Computed values

1. LaPd5Sn2 (Immm): r²SCAN small-sphere absorption in water over the 400–700 nm range 16 μm²/μm³, small-sphere absorption in water over the 700–1350 nm range 6.5 μm²/μm³
2. NbVAl6 (P4/mmm): r²SCAN small-sphere absorption in water over the 400–700 nm range 7.1 μm²/μm³, small-sphere absorption in water over the 700–1350 nm range 1.9 μm²/μm³
3. BaRhIrSb2 (I-4m2): r2SCAN+rVV10 small-sphere absorption in water over the 400–700 nm range 19 μm²/μm³, small-sphere absorption in water over the 700–1350 nm range 7.8 μm²/μm³
4. YPd6Cu5 (Cmmm): r²SCAN small-sphere absorption in water over the 400–700 nm range 15 μm²/μm³, small-sphere absorption in water over the 700–1350 nm range 6.0 μm²/μm³
5. Ti3PtN (Pm-3m): r²SCAN small-sphere absorption in water over the 400–700 nm range 14 μm²/μm³, small-sphere absorption in water over the 700–1350 nm range 4.7 μm²/μm³
6. Mg3AuGa (C2/m): r²SCAN small-sphere absorption in water over the 400–700 nm range 11 μm²/μm³, small-sphere absorption in water over the 700–1350 nm range 3.1 μm²/μm³
7. Ag8AuIn2 (C2/m): r²SCAN small-sphere absorption in water over the 400–700 nm range 20 μm²/μm³, small-sphere absorption in water over the 700–1350 nm range 1.8 μm²/μm³
8. Zr4MoZn3 (P4/mmm): r²SCAN small-sphere absorption in water over the 400–700 nm range 12 μm²/μm³, small-sphere absorption in water over the 700–1350 nm range 5.3 μm²/μm³
9. La6Sb3AsS2 (C2/m): r2SCAN+rVV10 small-sphere absorption in water over the 400–700 nm range 12 μm²/μm³, small-sphere absorption in water over the 700–1350 nm range 7.6 μm²/μm³
10. Sr2Pd4AuSb3 (P-4m2): r²SCAN small-sphere absorption in water over the 400–700 nm range 28 μm²/μm³, small-sphere absorption in water over the 700–1350 nm range 8.7 μm²/μm³
11. YIrSi (P4/nmm): r²SCAN small-sphere absorption in water over the 400–700 nm range 15 μm²/μm³, small-sphere absorption in water over the 700–1350 nm range 6.1 μm²/μm³
12. CoNi3 (Pmm2): r²SCAN small-sphere absorption in water over the 400–700 nm range 12 μm²/μm³, small-sphere absorption in water over the 700–1350 nm range 3.4 μm²/μm³